{"formula": "Bi3 Li1 S5", "sg": "C2/m, #12", "xc": "r2SCAN shifted to the HSE06 gap with spin–orbit coupling", "computed absorption onset energy minus bandgap [eV]": 0.04, "optical absorption edge at 10 μm⁻¹ (direct transitions only) [eV]": 1.83, "direct contribution to the absorption coefficient at 589 nm [per μm]": 27, "η_max of an ideal 0.5 μm thick solar cell (direct transitions only) [%]": 30.6}